First-principles data

* Ga2PAs in Pmn21, (100) surface, 5.9 Å film: GGA-PBE EA 4.47 eV
* (100) GeSi5 surface in I-4m2, 7.8 Å layer with hydrogen surface passivation: BLYP EA 3.08 eV
* (100) ZnO surface in P4_2/mnm, 5.5 Å thick layer: PBEsol+D3(BJ) EA 3.85 eV [expt.: ZnO (P63mc): electron affinity = 4.2 eV]
* ScGaN2 in R-3m, (10-10) surface, 3.6 Å film: GGA-PBEsol EA 3.72 eV
* BaZn2As2 in Pnma, (010) surface, 8.4 Å film: HSE EA 2.54 eV
* (010) In3Al2NAs4 surface in R3m, 6.0 Å thick layer: GGA-PBEsol EA 4.61 eV
* ZrS3, sheet: r²SCAN+rVV10 EA 4.82 eV
* (11-20) MgZnSSe surface in P3m1, 8.0 Å thick layer: GGA-PBEsol EA 3.54 eV
* Ga2TeSe in R3m, sheet, 3-layer: PBE+D3(BJ) (remark: doubtful) EA 4.83 eV
* (010) Ta2O5 surface in Cmmm, 13.0 Å thick layer: PBE0@PBE EA 3.71 eV [expt.: Ta2O5 (phase not stated): electron affinity = 3.3 eV]
* (110) cubic BN surface, 3.8 Å thick layer: GGA-PBE EA 5.75 eV [expt.: BN (cubic, F-43m): electron affinity = -0.3 eV]
* (11-20) rhombohedral Al4C3 surface in R-3m, 5.0 Å thick layer: PBE+D3(BJ) EA 4.38 eV
* (110) ScAlN2 surface in P4/mmm, 12.9 Å thick layer: r²SCAN EA 2.14 eV
* (10-10) lonsdaleite Ge surface, 6.9 Å layer with hydrogen surface passivation: GGA-PBEsol EA 3.57 eV
* Li2ClBr in P3m1, (11-20) surface, 16.0 Å film: GGA-PBE EA 1.87 eV
* TiS2 in P6_3/mmc, sheet, 2-layer: PBE+D3(BJ) EA 6.12 eV
* (100) Al3As2Sb surface in I-4m2, 4.2 Å thick layer: rSCAN EA 3.72 eV
* (11-20) InAl2NP2 surface in P3m1, 5.6 Å thick layer: HSEsol EA 4.32 eV
* (11-20) ZnSiN2 surface in R-3m, 7.1 Å thick layer: RPBE EA 3.75 eV
* W2Te3S, sheet: GGA-PBEsol (remark: doubtful) EA 3.43 eV
* CsTlClBr in P4mm, (110) surface, 10.3 Å film: GGA-PBE EA 2.05 eV
* TiSnPtSe6 in Cm, sheet, 1 layer: PBE+D3(BJ) EA 4.83 eV
* (11-20) InAl2P3 surface in P3m1, 4.0 Å thick layer: HSE06@PBE EA 3.41 eV
* In3GaSe4 in Pm, sheet, 1 layer thick: PBE+D3(BJ) (remark: doubtful) EA 4.41 eV
* galena (PbS) in Fm-3m, (001) face, 8.9 Å thick layer: HSE06@PBE EA 3.34 eV [expt.: PbS (Fm-3m): electron affinity = 4.6 eV (300 K)]
* (100) HfZrO4 surface in Pmmn, 3.6 Å thick layer: GGA-PBEsol EA 2.51 eV
* In3Ga3S2Se4 in Cm, sheet, 1 layer thick: r²SCAN+D3(BJ) EA 4.11 eV
* (11-20) In3AsSb2 surface in P3m1, 9.0 Å thick layer: LDA EA 4.03 eV
* (110) vacancy-ordered double perovskite Cs2PtBr6 surface in Fm-3m, 3.8 Å thick layer: HSE06@PBE EA 4.14 eV
* (11-20) Li2TaNbO6 surface in R-3, 10.3 Å thick layer: GGA-PBE EA 3.81 eV
* (0001) corundum-type Ga2O3 surface, 9.0 Å thick layer: optB86b-vdW EA 4.24 eV [expt.: Ga2O3 (C2/m): electron affinity = 4 eV (approximate)]
* MgSiO3 in C2/m, (001) surface, 16.7 Å film: r²SCAN EA 2.81 eV